TPSS gives Al4N3As (space group Pmm2) a calculated band gap of 0.00 eV.